Computed values

SrNaAs [F-43m, #216]; revTPSS; electron effective mass m*: 0.18 m_0